Computed values

1. HfPd7(111) (Fm-3m, no. 225): r2SCAN surface energy σ 1.58 J m-2
2. LiNi2Al (Fm-3m, no. 225): r2SCAN highest magnetic moment on any atom 0.19 Bohr magnetons, saturation magnetization 0.08 T, absolute DOS spin polarization at EF 40 %, energy gain of the FM state over the most stable alternative spin configuration 5 meV per magnetic atom
3. LaSc18Hf5N24 (I4/mmm, no. 139): r2SCAN magnetization M 0.00 μ_B/atom
4. BiSbF7 (P1, no. 1): HSE06 calculated minimum direct energy gap 5.81 eV, calculated band gap including spin-orbit coupling 5.23 eV, crystallographic density Dx 4.42 g/cm³, energy above the convex hull of competing phases -2 meV/atom
5. Ta3SiC (Cmcm, no. 63): r2SCAN shear modulus 134 GPa, Young's modulus (Y) 341 GPa
6. ZnSc3InGa4TiO15 (P21): r2SCAN ΔEf -2.68 eV atom⁻¹
7. Al5Si4C4N5 (Cmc21, no. 36): HSE06 calculated minimum direct energy gap 3.93 eV
8. RaSnO3 (Pm-3m): r2SCAN ΔEf -2.36 eV atom⁻¹
9. Zr2MoAl3 (Cmcm, no. 63): r2SCAN crystallographic density Dx 5.56 g/cm³, energy above the convex hull of competing phases 20 meV/atom, E_coh per atom 5.11 eV atom⁻¹, DOS at EF 0.62 per eV per atom
10. NaZnAl13Te20(01-1) (P1, no. 1): r2SCAN surface energy σ 0.20 J m-2
11. BaLa7Sb6 (P21, no. 4): r²SCAN+rVV10 atomic volume 33.3 Å3/atom
12. RbInSe2 (rubidium indium selenide) (I-42d, no. 122): HSE06 calculated bandgap 2.21 eV
13. Pd4Te (Fdd2, no. 43): r2SCAN crystallographic density Dx 11.09 g/cm³, energy above the convex hull of competing phases 49 meV/atom, E_coh per atom 3.92 eV atom⁻¹, DOS at EF 0.65 per eV per atom; vs experimental value: Pd4Te (primitive cubic): density = 11.4 g/cm³ (pycnometry)
14. Mn5Si (C2/m, no. 12): r2SCAN ΔEf -0.11 eV atom⁻¹
15. ZnBe2O3 (Fdd2, no. 43): HSE06 calculated bandgap 5.61 eV
16. ZnWO4 (zinc tungsten oxide) (P-43m, no. 215), (100) face: r2SCAN (remark: may be polar) surface energy σ 2.56 J m-2
17. Zn3Ge5Re4O6N10 (Cm, no. 8): r2SCAN crystallographic density Dx 8.74 g/cm³, energy above the convex hull of competing phases 12 meV/atom, E_coh per atom 4.98 eV atom⁻¹
18. CsBaHf4Sb4N2 (P4/mmm, no. 123): r2SCAN shear modulus 38 GPa, Young's modulus (Y) 92 GPa
19. Ca4Ag7Co15Mn6O42 (P3, no. 143): r²SCAN+U+rVV10 atomic volume 10.6 Å3/atom
20. ZrVGe (P4/nmm): r2SCAN atomic volume 17.0 Å3/atom
21. CdZn(NH2)F3(101) (Pmn21, no. 31): r2SCAN surface energy σ 0.31 J m-2
22. In3Te2(01-12) (R-3m, no. 166): RPBE surface energy σ 0.13 J m-2
23. Sc3TiC2 (P63/mmc): r2SCAN ΔEf -0.55 eV atom⁻¹
24. Lu3Sb5O12 (I-43m, no. 217): HSE06 calculated minimum direct energy gap 4.24 eV
25. LiAlC (P63mc, no. 186): TASK calculated energy difference ΔEg between the smallest direct and fundamental band gaps in TASK 1.51 eV
26. L21 Ru2HfAl: r2SCAN calculated bandgap 0.00 eV
27. Mg31TiIrV15O72 (P3, no. 143): r2SCAN crystallographic density Dx 4.04 g/cm³, energy above the convex hull of competing phases 73 meV/atom, E_coh per atom 5.59 eV atom⁻¹
28. GeSi2N4 (P21/m, no. 11): r2SCAN ΔEf -0.89 eV atom⁻¹
29. Ba11Sb4Te5 (Cc, no. 9): HSE06 calculated bandgap 1.69 eV
30. Ba2SnSe3F2 (Pnma, no. 62): r²SCAN+rVV10 crystallographic density Dx 5.48 g/cm³, energy above the convex hull of competing phases -55 meV/atom, E_coh per atom 4.66 eV atom⁻¹
31. LiBa2InTe3 (Cmce, no. 64): r2SCAN atomic volume 37.2 Å3/atom
32. ZnGeTeO6 (P312), neutral O vacancy, O-rich: r2SCAN formation energy E_f 2.84 eV